Calculated properties

intermetallic FePt5 in P-62m | MEAM (force field) | stiffness matrix element C44 64.60 GPa | ν_VRH 0.371 | polycrystalline longitudinal sound velocity 4.356 km s⁻¹ | transverse sound velocity v_t of the polycrystalline aggregate 1.970 km s⁻¹ | Θ_D (elastic) 271.0 K
intermetallic Hf2PdCu2 in P4/mbm | SevenNet-l3i5 (machine-learned potential) (remark: doubtful: it relaxed to a cell whose proportions differ from the given one's by over 8%) | stiffness matrix element C44 50.07 GPa | ν_VRH 0.389 | polycrystalline longitudinal sound velocity 4.214 km s⁻¹ | transverse sound velocity v_t of the polycrystalline aggregate 1.799 km s⁻¹ | Θ_D (elastic) 237.9 K
intermetallic Sr2Pd3Au3Ga2 in C2/m | v2-sregTM (remark: doubtful) | k at 589 nm 3.419
ordered HfS1.6Se0.4 in C2/m | r²SCAN+rVV10 | E_form -1.81 eV/atom
intermetallic Au4AgZn2Al in R-3m, neutral gold vacancy (VAu) (8-fold site), 32-site supercell | HISS | density of states within about 0.4 eV of the Fermi energy 0.230 states/eV per atom
CdAl4SbAs3Se in Pm | r²SCAN | calculated band gap 1.29 eV
ordered TiTe2.5Se0.5 in Pm | r²SCAN+D3(BJ) | average distance from Se to its 4 nearest neighbors 2.752 Å | average distance from Te to its 4 nearest neighbors 2.899 Å
CaGe2O5 in P-1 | PBEsol | E_form -2.21 eV/atom
CaCu3O4 (calcium copper oxide) in Cmmm, barium-for-calcium substitution (BaCa), 1-in-4 replacement | r²SCAN | lattice constant a 5.437 Å | cell length b 10.87 Å | cell parameter along the c axis 3.453 Å | average nearest-neighbor distance at the 8-coordinate dopant site 2.714 Å | ΔV_atom/V_atom 6.236 %
BaSO4 in Pnma, (001) surface, 10.7 Å film | PBEsol | surface energy σ 0.35 J m⁻²
DyCuSb2 (dysprosium copper antimonide) in P4/nmm, neutral antisite copper on the antimony sublattice (CuSb) (8-fold site), supercell size: 32 atoms, reference: pure elements | PBEsol (remark: doubtful) | energy of formation 0.85 eV
YNiF5 (yttrium nickel fluoride) in C2/c | PBEsol (remark: not the ground state; doubtful) | harmonic average of the effective mass of holes over crystal directions 7.526 m_0
intermetallic CaNi2In2 (010) in C2/m, t_film = 9.9 Å | r²SCAN | work function 3.82 eV
In6NPAs4 in Pm, neutral indium vacancy (VIn) (site 5 of 6), 24-site supercell | r²SCAN | mean radial displacement of the defect's first coordination shell (positive outward) -0.720 Å | maximum host-atom displacement 2.414 Å
Fe6Ga2B (iron gallium boride) in P31m, neutral iron vacancy (VFe) (9-fold site), 27-site supercell | BEEF-vdW | density of states within about 0.4 eV of the Fermi energy 0.686 states/eV per atom | spin polarisation in the vicinity of the Fermi level -42.93 % | net spin magnetisation per cell 38.22 Bohr magnetons | highest spin magnetic moment among all atomic sites 2.456 Bohr magnetons
intermetallic Fe4Co4PtNi (010) in Amm2, t_film = 7.2 Å | PBEsol | density of states within about 0.2 eV of the Fermi energy 1.149 states/eV per atom | spin polarisation in the vicinity of the Fermi level -61.87 % | highest spin magnetic moment among all atomic sites 2.959 Bohr magnetons